- C5H5BO4 in P2_1/c, #14, +2.4% biaxial strain in the (001) plane: evGW0@r2SCAN calculated band gap 5.77 eV
- V3Se4Te2 in P-6m2, #187: rev-vdW-DF2 density of states within about 0.2 eV of the Fermi level 0.617 states/eV per atom, spin polarisation near the Fermi level -28.40 %, largest spin moment on one atom 0.852 μB